Simulation summary

Formula & Symmetry & Method & Remark & Highest phonon wavenumber at q = 0 (without LO–TO splitting) [cm⁻¹] \\
\hline
CaMgBiH & P4/nmm & LDA+SOC & without LO-TO splitting & 785 \\